## RePdAgIn [F-43m], at 4 GPa
DFT (PBE) results
volume: 17 Å³/atom

## Al7As6Sb [I-4m2]
DFT-LDA results
volume: 23 Å³/atom

## TiNbO4 [P-4m2], at 2.5 GPa
DFT (PBE) results
volume: 10 Å³/atom

## Ba2HfO4 [I4/mmm], -1% uniaxial strain along [001]
DFT (PBEsol) results
volume: 16 Å³/atom